Simulation summary

compound, symmetry, case, method, remark, ¹⁸¹Ta anisotropic hyperfine parameter b (A∥ = a + 2b) [MHz]
ordered Hf0.5Zr0.5O2, Pc, "strontium–tantalum complex (Sr_Hf–Ta_Hf), polar orthorhombic phase, Hf and Zr in alternate (001) planes, charge -2, spin 1/2, about C1 symmetry, nucleus: Ta with 7 O at 2.02 to 2.33 Å, part of the defect and with the most spin", PBEsol on HSE06 geometries, "transition-metal guests' couplings missed their lab check; the orbital term is left out, and may be large; the isotropic part lacks core polarization", -61.6